At the r²SCAN level, Ho2Pd2In (P4/mbm) (remark: 4f levels left out) shows a calculated electronic band gap of 0.00 eV.
According to HSE, Li3MoO4 (No. 59) has a calculated electronic band gap of 1.36 eV.
According to HSE, (NH4)2SrFe(CN)6·2H2O (No. 15) has a calculated electronic band gap of 5.88 eV.
At the HSE level, K3YBi2S6 (No. 12) shows a calculated electronic band gap of 2.84 eV.
According to r²SCAN, C49 HfSi2 (Cmcm) has a calculated electronic band gap of 0.00 eV. In the lab, it shows a band gap of 0 eV (metallic, no gap).
According to HSE, MnCr2MoO8 (No. 65) has a calculated electronic band gap of 0.00 eV.
At the HSE level, SrCaAgSb (No. 216) shows a calculated electronic band gap of 0.19 eV.
According to HSE, RuAl3 (No. 136) has a calculated electronic band gap of 0.48 eV.
According to HSE, C8H20N2O2Sn (No. 41) has a calculated electronic band gap of 4.61 eV.
According to HSE, CrW2Te2Se4 (No. 7) has a calculated electronic band gap of 0.00 eV.
At the HSE level, CaInAs (P4/nmm) shows a calculated electronic band gap of 0.00 eV.
According to HSE, Sc4GaTe3 (No. 13) has a calculated electronic band gap of 0.00 eV.